DFT (PBEsol) run on ordered CaGa₀.₅In₀.₅ (space group Amm2, #38) finished: volume = 26.8 Å³/atom
DFT (PBEsol) run on Zr₂HfSiO₈ (space group P4̄m2, #115) finished: volume = 10.5 Å³/atom
PET-OMat-S+D3(BJ) (machine-learned potential) run on O1-NiO₂ finished: volume = 10.0 Å³/atom
DFT (r2SCAN) run on Nb₂GaLiO₆ (space group Pmm2, #25), under 8 GPa pressure finished: volume = 11.0 Å³/atom